Simulation summary

Task: estimate the r2SCAN meta-GGA result for cubic SrTcO3 (Pm-3m).
Answer: mean Bader basin volume (Sr) 15.9 Å³, mean Bader basin volume (Tc) 10.0 Å³ and mean Bader basin volume (O) 12.1 Å³

Q: What does r2SCAN+rVV10 give for monoclinic RbCrSnS4 (Pm)?
A: The mean Bader basin volume (Rb) is 27.8 Å³, the mean Bader basin volume (Cr) is 9.9 Å³, the mean Bader basin volume (Sn) is 14.2 Å³ and the mean Bader basin volume (S) is 28.5 Å³.

Q: What does r2SCAN meta-GGA give for hexagonal RbMo3Se3 (P63/m)?
A: The mean Bader basin volume (Rb) is 28.3 Å³, the mean Bader basin volume (Mo) is 14.7 Å³ and the mean Bader basin volume (Se) is 33.5 Å³.

Q: What does r2SCAN+rVV10 give for trigonal Bi2TeSeCl2 (P3m1)?
A: The mean Bader basin volume (Bi) is 24.4 Å³, the mean Bader basin volume (Te) is 40.9 Å³, the mean Bader basin volume (Se) is 34.7 Å³ and the mean Bader basin volume (Cl) is 31.7 Å³.

Task: estimate the r2SCAN meta-GGA result for orthorhombic Ba2InSi (Amm2).
Answer: mean Bader basin volume (Ba) 33.3 Å³, mean Bader basin volume (In) 43.2 Å³ and mean Bader basin volume (Si) 37.9 Å³

Q: What does r2SCAN+rVV10 give for triclinic KC6O3NH2Cl2 (P-1)?
A: The mean Bader basin volume (K) is 19.2 Å³, the mean Bader basin volume (C) is 9.2 Å³, the mean Bader basin volume (O) is 15.5 Å³, the mean Bader basin volume (N) is 7.3 Å³, the mean Bader basin volume (H) is 6.1 Å³ and the mean Bader basin volume (Cl) is 29.8 Å³.

Q: What does r2SCAN meta-GGA give for orthorhombic Gd2CuO4 (Cmce)?
A: The mean Bader basin volume (Gd) is 14.1 Å³, the mean Bader basin volume (Cu) is 11.8 Å³ and the mean Bader basin volume (O) is 12.6 Å³.

Task: estimate the r2SCAN+rVV10 result for monoclinic RhPtBi4 (P21/c).
Answer: mean Bader basin volume (Rh) 20.5 Å³, mean Bader basin volume (Pt) 24.0 Å³ and mean Bader basin volume (Bi) 26.1 Å³